| Crystal | Space group | Method | Remark | Result |
|---|---|---|---|---|
| Ti₅Nb₅As₆ | #38 | r2SCAN meta-GGA | - | interband part of Im ε(ω) at a photon energy of 3 eV 15; interband part of Im ε(ω) at a photon energy of 5 eV 11 |
| C₅H₆O₆U | #14 | r²SCAN+rVV10 | - | stiffness matrix element C11 33.7 GPa; stiffness matrix element C12 14.5 GPa; stiffness matrix element C13 30.0 GPa; stiffness matrix element C22 28.6 GPa; stiffness matrix element C23 17.5 GPa; stiffness matrix element C33 43.3 GPa |
| RhPd2Sb4 | C2/m | r2SCAN meta-GGA | - | G 44.7 GPa; elastic modulus 118 GPa; ν 0.31; crystallographic density Dx 8.85 g/cc; hydrostatic bulk modulus 105 GPa; universal anisotropy index A^U 0.81 |
| C₁₂H₁₀Br₂O₆ | #14 | r²SCAN+rVV10 | - | minimum carbon–hydrogen bond distance d_min 1.09 Å; minimum carbon–oxygen bond distance d_min 1.21 Å; C–C nearest-neighbor distance 1.34 Å; minimum carbon–bromine bond distance d_min 1.87 Å |
| K₃Ac₃PaS₈ | #166 | r²SCAN+rVV10 | - | heat of formation -2.12 eV/atom |
| IrAl₅ | #140 | r2SCAN meta-GGA | metallic, and in good metals electrons carry most of the heat | electronic part of the thermal conductivity at 300 K derived from the electrical resistivity via the W–F law 13 W/m·K; Pugh's ratio B/G 2.10; longitudinal wave speed cL 5.98 km/s; transverse acoustic velocity 3.23 km/s; average speed of sound 3.60 km/s; TD 420 K; theoretical minimum κL 1.1 W/m·K |
| Y₄GeBiTe₂ | #10 | r²SCAN+rVV10 | - | average QTAIM charge of Y 1.71 e; average QTAIM charge of Ge -2.17 e; average QTAIM charge of Bi -1.75 e; average QTAIM charge of Te -1.46 e |
| A-site-ordered perovskite DyCu₃Fe₄O₁₂ | - | HSE06 hybrid DFT | 4f moments left out | highest Fe on-site moment magnitude within atom-centered spheres 3.97 μB |
| Na₂HgSe₂ | #139 | r²SCAN+rVV10 | - | hole effective mass in the ab plane 0.87 m0; c-axis hole effective mass 1.5 m0 |
| Sr8CaCu4Re3O24 | Pm-3m | r²SCAN+U | - | heat of formation -2.33 eV/atom |
| Tl2AgBr2Cl2 | Pmm2 | r²SCAN+rVV10 | - | minimum silver–chlorine bond distance d_min 2.46 Å; minimum silver–bromine bond distance d_min 2.56 Å; minimum thallium–chlorine bond distance d_min 3.24 Å |
| HfCoPtZn | F-43m | r2SCAN meta-GGA | - | density of states at the Fermi level with spin-orbit coupling 0.28 per eV per atom; cohesive energy Ec including the spin-orbit interaction 4.97 eV/atom |